Calculated properties

Within HSE06-D3(BJ)//r2SCAN+rVV10, an inhibitor layer of butanethiol (bound by BuSH + OH* → C4H9S* + H2O) on hydroxylated m-ZrO₂(1̄11) slab carrying 4.5 bridging OH per nm² (in-plane cell area 1.33 nm²) (remark: r2SCAN+rVV10 missed its lab check on layers' densities and losses) is found to have a ΔE_rxn per added molecule, 0 → 0.8 nm⁻² of -0.70 eV, a ΔE_rxn per added molecule, 0.8 → 1.5 nm⁻² of -0.72 eV, a ΔE_rxn per added molecule, 1.5 → 2.3 nm⁻² of -0.68 eV, a ΔE_rxn per added molecule, 2.3 → 3 nm⁻² of -0.24 eV and a ΔE_rxn per added molecule, 3 → 3.8 nm⁻² of -0.04 eV.
Within optB88-vdW on rev-vdW-DF2 geometries, an ordered monolayer of the thiol C18H38S (R-SH → RS* + H*, R = octadecyl, H* on a surface anion) on bare rutile SnO2(110) (remark: not checked against measurements; sensitive to the slab's thickness; a small difference, which magnifies errors; at one density or more, the slab's gap closes, so charge may pass between its sides) is found to have an incremental reaction energy per added molecule (3.11 → 4.66 nm⁻², negative if exothermic) of -2.2 eV.
Within optB88-vdW//r2SCAN+rVV10, an inhibitor layer of butylamine (bound by BuNH2 → C4H10N* + ½ H2) on clean TiN(100) surface (in-plane cell area 1.78 nm²) (remark: r2SCAN+rVV10 missed its lab check on layers' densities and losses) is found to have a ΔE_rxn per added molecule, 3.9 → 4.5 nm⁻² of -0.99 eV, a ΔE_rxn per added molecule, 4.5 → 5 nm⁻² of -1.25 eV and a ΔE_rxn per added molecule, 5 → 5.6 nm⁻² of -1.08 eV.
Within rev-vdW-DF2//r2SCAN+rVV10, an inhibitor layer of acetylacetone (enol) (bound by Hacac → C5H7O2* + ½ H2) on clean W(110) surface (in-plane cell area 1.48 nm²) (remark: r2SCAN+rVV10 missed its lab check on layers' densities and losses; this form may be reached only by further steps) is found to have a ΔE_rxn per added molecule, 0 → 0.7 nm⁻² of -3.03 eV, a ΔE_rxn per added molecule, 0.7 → 1.3 nm⁻² of -3.05 eV, a ΔE_rxn per added molecule, 1.3 → 2 nm⁻² of -3.23 eV, a ΔE_rxn per added molecule, 2 → 2.7 nm⁻² of -2.22 eV and a ΔE_rxn per added molecule, 2.7 → 3.4 nm⁻² of -0.02 eV.
An inhibitor layer of ethanol (bound by EtOH → C2H5O* + ½ H2) on clean Cu(111) surface (in-plane cell area 1.48 nm²) was studied in r2SCAN+rVV10 (remark: this method missed its lab check on layers' densities and losses), where its ΔE_rxn per added molecule, 0 → 0.7 nm⁻² equals -0.61 eV, its ΔE_rxn per added molecule, 0.7 → 1.3 nm⁻² equals -0.58 eV, its ΔE_rxn per added molecule, 1.3 → 2 nm⁻² equals -0.57 eV, its ΔE_rxn per added molecule, 2 → 2.7 nm⁻² equals -0.48 eV, its ΔE_rxn per added molecule, 2.7 → 3.4 nm⁻² equals -0.45 eV and its ΔE_rxn per added molecule, 3.4 → 4 nm⁻² equals -0.47 eV.
Within r2SCAN+rVV10, an inhibitor layer of (dimethylamino)dimethyl(3,3,3-trifluoropropyl)silane (bound by SiMe2(C2H4CF3)(NMe2) + H* → SiC5H10F3* + C2H7N) on amorphous Al₂O₃ film surface with an areal OH density of 7.2/nm² (in-plane cell area 1.11 nm²) (remark: this method missed its lab check on layers' densities and losses; one patch of a glass that a learned potential made; the slab has a lower form) is found to have a ΔE_rxn per added molecule, 0 → 0.9 nm⁻² of -1.32 eV, a ΔE_rxn per added molecule, 0.9 → 1.8 nm⁻² of -1.34 eV and a ΔE_rxn per added molecule, 1.8 → 2.7 nm⁻² of -0.75 eV.
An ordered monolayer of the thiol C4H10S (R-SH → RS* + ½ H2, R = butyl) on bare Ta(110) surface was studied in rev-vdW-DF2 (remark: not checked against measurements; a small difference, which magnifies errors), where its incremental reaction energy per added molecule (3.72 → 4.35 nm⁻², negative if exothermic) equals -2.7 eV and its incremental reaction energy per added molecule (4.35 → 5.21 nm⁻², negative if exothermic) equals -2.0 eV.
Within BEEF-vdW on rev-vdW-DF2 geometries, an ordered monolayer of the phosphonic acid C4H11O3P (R-PO(OH)2 → RPO3H* + H*, R = butyl, H* on a surface anion) on bare wurtzite ZnO(10-10) (remark: not checked against measurements; a small difference, which magnifies errors; at one density or more, a proton has passed between the heads, so the equation gives their average form) is found to have an incremental reaction energy per added molecule (2.98 → 3.98 nm⁻², negative if exothermic) of -1.5 eV.
An inhibitor layer of methoxytrimethylsilane (bound by SiMe3(OMe) + H* → SiC3H9* + CH4O) on amorphous SiO₂ film surface with an areal OH density of 4.1/nm² (in-plane cell area 1.45 nm²) was studied in optB88-vdW//r2SCAN+rVV10 (remark: r2SCAN+rVV10 missed its lab check on layers' densities and losses; one patch of a glass that a learned potential made; the slab has a lower form; this layer may not form), where its ΔE_rxn per added molecule, 0 → 0.7 nm⁻² equals -0.57 eV, its ΔE_rxn per added molecule, 0.7 → 1.4 nm⁻² equals -0.59 eV, its ΔE_rxn per added molecule, 1.4 → 2.1 nm⁻² equals -0.39 eV, its ΔE_rxn per added molecule, 2.1 → 2.8 nm⁻² equals -0.25 eV and its ΔE_rxn per added molecule, 2.8 → 3.4 nm⁻² equals 0.13 eV.
An ordered monolayer of the carboxylic acid C11H5F17O2 (R-COOH → RCOO* + H*, R = 1H,1H,2H,2H-perfluorodecyl, H* on a surface anion) on pristine anatase TiO₂(101) was studied in r2SCAN+rVV10 on rev-vdW-DF2 geometries (remark: not checked against measurements; a small difference, which magnifies errors), where its incremental reaction energy per added molecule (2.07 → 2.58 nm⁻², negative if exothermic) equals -2.3 eV and its incremental reaction energy per added molecule (2.58 → 3.45 nm⁻², negative if exothermic) equals -1.9 eV.
An inhibitor layer of butylphosphonic acid (bound by BuPO3H2 → PC4H10O3* + H*) on bare C54-TiSi2(001) (1.57 nm² cell) was studied in r2SCAN+rVV10 (remark: this method missed its lab check on layers' densities and losses; sensitive to the site; the slab has a lower form), where its ΔE_rxn per added molecule, 0 → 0.6 nm⁻² equals -3.53 eV, its ΔE_rxn per added molecule, 0.6 → 1.3 nm⁻² equals -3.64 eV, its ΔE_rxn per added molecule, 1.3 → 1.9 nm⁻² equals -3.10 eV, its ΔE_rxn per added molecule, 1.9 → 2.6 nm⁻² equals -3.11 eV, its ΔE_rxn per added molecule, 2.6 → 3.2 nm⁻² equals -2.91 eV and its ΔE_rxn per added molecule, 3.2 → 3.8 nm⁻² equals -2.49 eV.
Within rev-vdW-DF2//r2SCAN+rVV10, an inhibitor layer of butyl(dimethylamino)dimethylsilane (bound by SiMe2(nBu)(NMe2) → SiC8H20N* + ½ H2) on clean Ru(0001) surface (in-plane cell area 1.57 nm²) (remark: r2SCAN+rVV10 missed its lab check on layers' densities and losses) is found to have a ΔE_rxn per added molecule, 0 → 0.6 nm⁻² of -1.59 eV, a ΔE_rxn per added molecule, 0.6 → 1.3 nm⁻² of -1.20 eV, a ΔE_rxn per added molecule, 1.3 → 1.9 nm⁻² of -0.89 eV and a ΔE_rxn per added molecule, 1.9 → 2.5 nm⁻² of 0.28 eV.
Within rev-vdW-DF2//r2SCAN+rVV10, an inhibitor layer of imidazole (bound by imidazole → C3H3N2* + H*, opening a bond of the surface) on NH₂/NH-terminated amorphous Si₃N₄ (4.3 NH₂/nm², 4.3 NH/nm²) (in-plane cell area 1.16 nm²) (remark: r2SCAN+rVV10 missed its lab check on layers' densities and losses; one more molecule would fit; one patch of a glass that a learned potential made; sensitive to the site; the slab has a lower form; this layer may not form) is found to have a ΔE_rxn per added molecule, 0.9 → 1.7 nm⁻² of -1.16 eV and a ΔE_rxn per added molecule, 1.7 → 2.6 nm⁻² of -0.09 eV.
Within r2SCAN+rVV10 on rev-vdW-DF2 geometries, an ordered monolayer of the phosphonic acid C12H27O3P (R-PO(OH)2 → RPO3H* + H*, R = dodecyl, H* on a surface anion) on clean monoclinic HfO₂(001) (remark: not checked against measurements; a small difference, which magnifies errors; at one density or more, includes a rearrangement of the surface; at one density or more, protons moved, so the layer isn't quite the equation's product) is found to have an incremental reaction energy per added molecule (2.53 → 3.79 nm⁻², negative if exothermic) of -4.0 eV.
Within ωB97M-V//r2SCAN+rVV10, an inhibitor layer of butanethiol (bound by BuSH + Cl* → C4H9S* + HCl) on Cl-terminated Si(100)-(2×1), one Cl per surface dimer atom (in-plane cell area 1.18 nm²) (remark: r2SCAN+rVV10 missed its lab check on layers' densities and losses; this layer may not form) is found to have a ΔE_rxn per added molecule, 5.1 → 5.9 nm⁻² of 0.32 eV.
Within optB88-vdW on rev-vdW-DF2 geometries, an ordered monolayer of the phosphonic acid C18H39O3P (R-PO(OH)2 → RPO3H* + ½ H2, R = octadecyl) on bare Au(111) surface (remark: not checked against measurements; without the herringbone reconstruction; a small difference, which magnifies errors) is found to have an incremental reaction energy per added molecule (3.43 → 3.92 nm⁻², negative if exothermic) of -2.7 eV and an incremental reaction energy per added molecule (3.92 → 4.58 nm⁻², negative if exothermic) of -3.1 eV.
Within BEEF-vdW on rev-vdW-DF2 geometries, an ordered monolayer of the phosphonic acid C12H27O3P (R-PO(OH)2 → RPO3H* + ½ H2, R = dodecyl) on bare Rh(111) surface (remark: not checked against measurements; a small difference, which magnifies errors) is found to have an incremental reaction energy per added molecule (3.22 → 4.02 nm⁻², negative if exothermic) of -1.1 eV and an incremental reaction energy per added molecule (4.02 → 4.60 nm⁻², negative if exothermic) of -1.7 eV.
Within BEEF-vdW on rev-vdW-DF2 geometries, an ordered monolayer of the phosphonic acid C6H7O3P (R-PO(OH)2 → RPO3* + H2, R = phenyl) on bare Co(0001) surface (remark: not checked against measurements; a small difference, which magnifies errors) is found to have an incremental reaction energy per added molecule (3.17 → 3.81 nm⁻², negative if exothermic) of -1.4 eV and an incremental reaction energy per added molecule (3.81 → 4.76 nm⁻², negative if exothermic) of -1.9 eV.
Within rev-vdW-DF2//r2SCAN+rVV10, an inhibitor layer of acetic acid (bound by AcOH + OH* → C2H3O2* + H2O) on Cu₂O(100) with 5.6×10¹⁴ cm⁻² bridging OH (copper native oxide model) (in-plane cell area 1.43 nm²) (remark: r2SCAN+rVV10 missed its lab check on layers' densities and losses) is found to have a ΔE_rxn per added molecule, 4.2 → 4.9 nm⁻² of -0.14 eV and a ΔE_rxn per added molecule, 4.9 → 5.6 nm⁻² of -0.05 eV.
An ordered monolayer of the phosphonic acid C8H19O3P (R-PO(OH)2 → RPO3H* + ½ H2, R = octyl) on bare Mo(110) was studied in r2SCAN+rVV10 on rev-vdW-DF2 geometries (remark: not checked against measurements; a small difference, which magnifies errors), where its incremental reaction energy per added molecule (3.58 → 4.09 nm⁻², negative if exothermic) equals -4.4 eV and its incremental reaction energy per added molecule (4.09 → 4.77 nm⁻², negative if exothermic) equals -4.4 eV.
Within optB88-vdW on rev-vdW-DF2 geometries, an ordered monolayer of the carboxylic acid C19H38O2 (R-COOH → RCOO* + ½ H2, R = octadecyl) on bare Ag(111) surface (remark: not checked against measurements; a small difference, which magnifies errors) is found to have an incremental reaction energy per added molecule (3.97 → 4.63 nm⁻², negative if exothermic) of -2.3 eV and an incremental reaction energy per added molecule (4.63 → 5.56 nm⁻², negative if exothermic) of -2.9 eV.
An ordered monolayer of the amine C8H19N (R-NH2 → RNH2*, R = octyl) on bare monoclinic WO3(001) was studied in optB88-vdW on rev-vdW-DF2 geometries (remark: not checked against measurements; a small difference, which magnifies errors), where its incremental reaction energy per added molecule (1.84 → 3.69 nm⁻², negative if exothermic) equals -2.5 eV.